First-principles data

Task: estimate the r²SCAN+rVV10 result for BiSb2Se5 (space group C2/m).
Answer: volume 29.5 Å³ per atom

Task: estimate the r2SCAN meta-GGA result for MgThN2 (space group P3m1).
Answer: shear modulus 54 GPa and Young's modulus 143 GPa

Q: What does PBEsol+DMFT at 600 K with a fixed double counting give for ZrMnSi2 (space group Immm) (double counting: fixed, kelvin: 600)?
A: The magnetic ions' share of the states at the poorer edge of the gap by DMFT, taken as 0 if there is no gap or a wide band sets it is 0.00 % and the mean lasting moment of the Mn atoms by DMFT is 1.10 μB.

Q: What does r2SCAN meta-GGA give for CrNb15O13 (space group P4/mmm)?
A: The bulk modulus is 236 GPa.

Q: What does r2SCAN meta-GGA give for PtGaSi2 (space group P-3m1)?
A: The volume is 16.7 Å³ per atom.

Q: What does r2SCAN meta-GGA give for CrTiO4 (space group P2_1/c)?
A: The shear modulus is 117.8 GPa and the Young's modulus is 305 GPa.

Q: What does DFT (PBEsol) give for Ni2Pd6B (space group Pmmm)?
A: The volume is 13.0 Å³ per atom.

Task: estimate the r²SCAN+U result for FeMoF6 (space group P-3m1).
Answer: volume 16.0 Å³ per atom